Simulation summary

Task: estimate the r2SCAN result for Cu5 Ni1 Zn6 [Cmmm, #65].
Answer: states at the Fermi level per eV per atom of its element (Ni 3d) 0.55, states at the Fermi level per eV per atom of its element (Cu 3d) 0.073 and states at the Fermi level per eV per atom of its element (Zn 3d) 0.008

Q: What does r2SCAN+U give for As2 Ba2 Mn1 O8 [P21/c, #14]?
A: The electron density of states mass is 0.45 m_e, the effective density of conduction states at 300 K is 7.6e+18 per cm³, the distance to the next conduction band of its spin is 0.51 eV, the hole density of states mass is 17 m_e, the effective density of valence states at 300 K is 1.7e+21 per cm³ and the distance to the next valence band of its spin is 0.00 eV.